Calculated properties

formula, case, functional, remark, result
β-Si3N4(0001) passivated by 6.0 NH2 and 6.0 NH per nm², "etch step (*N)2(*NH)Si(NH2) + HF(g) + NH3(g) → (*N)(*NH)SiF(NH2) + *NH + NH3(g) (HF breaking the Si-N back bond (to *N), with NH3 as the proton's relay), 1.50 nm² surface cell", RPBE//r²SCAN+rVV10, not checked against measurements, co-adsorption energy of both molecules before reaction (negative if bound) -0.65 eV
NH3* dissociation to NH2* + H* on (CH3)3CN/Mo(110) with 1.7 (CH3)3CN species/nm², surface cell area 1.75 nm², r²SCAN+rVV10//rev-vdW-DF2, the same calculation in rev-vdW-DF2 missed its lab check on clean surfaces' barriers; the clean surface's cell may differ in width, ΔETS relative to the clean surface (gas-phase reference for both) 0.02 eV